Computed values

formula & theory & remark & Cahill–Pohl κ_min at 300 K [W/m-K] & high-temperature limit of the Cahill-Pohl minimum thermal conductivity [W/m-K] & P-wave velocity VP [km s⁻¹] & shear wave speed [km s⁻¹] \\
\hline
glassy (SiO2)0.81(ZrO2)0.19 & r2SCAN+rVV10 & a learned potential made the glass & 0.94 & 1.0 & 5.24 & 2.99 \\
amorphous Hf65Ta25Zr10 oxide & r2SCAN+rVV10 & a learned potential made the glass & 0.89 & 0.98 & 4.60 & 2.39 \\
glassy (ZnO)0.743(In2O3)0.143(SnO2)0.114 & r2SCAN+rVV10 & a learned potential made the glass & 0.94 & 1.1 & 5.13 & 2.50 \\
amorphous Si69Ba25Al6 oxide & r2SCAN+rVV10 & a learned potential made the glass & 0.78 & 0.85 & 4.47 & 2.58 \\
glassy (ZnO)0.642(Ga2O3)0.235(SiO2)0.123 & r2SCAN+rVV10 & a learned potential made the glass & 0.98 & 1.1 & 5.16 & 2.65 \\
glassy (HfO2)0.89(Ta2O5)0.047(SiO2)0.063 & r2SCAN+rVV10 & a learned potential made the glass & 0.91 & 1.0 & 4.68 & 2.48 \\
glassy Si95N5 (at.%, 2.297 g/cm3) & r2SCAN+rVV10 & a learned potential made the glass & 1.1 & 1.3 & 7.77 & 4.56 \\
amorphous Ge6Te83Se11 & r2SCAN+rVV10 & a learned potential made the glass; its conductivities tend to be high & 0.23 & 0.23 & 2.18 & 1.17 \\
amorphous In$_{2}$O$_{3}$-Al$_{2}$O$_{3}$-ZnO (13.1 mol% ZnO and 12.1 mol% Al$_{2}$O$_{3}$, balance In$_{2}$O$_{3}$) & r2SCAN+rVV10 & a learned potential made the glass & 0.94 & 1.1 & 5.26 & 2.60 \\
glassy Ge34As28Te38 & r2SCAN+rVV10 & a learned potential made the glass; its conductivities tend to be high & 0.32 & 0.33 & 2.65 & 1.48 \\
glassy Ge13Sb35Te25Se27 & r2SCAN+rVV10 & a learned potential made the glass; its conductivities tend to be high & 0.27 & 0.27 & 2.34 & 1.26 \\
amorphous Si90Ba10 oxide & r2SCAN+rVV10 & a learned potential made the glass & 0.92 & 1.0 & 5.08 & 3.01 \\